First-principles data

When La6ON5 (#12) is calculated with r2SCAN meta-GGA, the stiffness coefficient c46 is 1.8 GPa.
We ran r2SCAN meta-GGA on V7Ge (I4/mmm) and found that its stiffness coefficient c11 is 246 GPa, its stiffness coefficient c12 is 124 GPa, its stiffness coefficient c13 is 117 GPa, its stiffness coefficient c33 is 237 GPa, its stiffness coefficient c44 is 63.1 GPa and its stiffness coefficient c66 is 72.5 GPa.
When Sb2OSeS (#12) is calculated with r2SCAN+rVV10, the stiffness coefficient c46 is -7.7 GPa.
We ran r2SCAN+U on LaMo3(BO3)4 (#155) and found that its stiffness coefficient c11 is 300 GPa, its stiffness coefficient c12 is 156 GPa, its stiffness coefficient c13 is 128 GPa, its stiffness coefficient c33 is 167 GPa, its stiffness coefficient c44 is 49.1 GPa and its stiffness coefficient c14 is 42.0 GPa.
We ran r2SCAN meta-GGA on IrPdSb (#11) and found that its stiffness coefficient c46 is 0.1 GPa.
When Ba5SrZn6 (#65) is calculated with r2SCAN meta-GGA, the stiffness coefficient c44 is 17.9 GPa, the stiffness coefficient c55 is 17.9 GPa and the stiffness coefficient c66 is 13.5 GPa.
When Ag3Cu3P2S8 (#1) is calculated with r2SCAN meta-GGA, the stiffness coefficient c44 is 18.6 GPa, the stiffness coefficient c55 is 23.5 GPa, the stiffness coefficient c66 is 19.6 GPa, the stiffness coefficient c14 is 2.4 GPa, the stiffness coefficient c15 is 1.5 GPa and the stiffness coefficient c16 is 3.1 GPa.
When C8H16N2O3 (P-1) is calculated with r2SCAN+rVV10, the stiffness coefficient c24 is 4.1 GPa, the stiffness coefficient c25 is -0.5 GPa, the stiffness coefficient c26 is 6.5 GPa, the stiffness coefficient c34 is 0.4 GPa, the stiffness coefficient c35 is -3.9 GPa and the stiffness coefficient c36 is -1.2 GPa.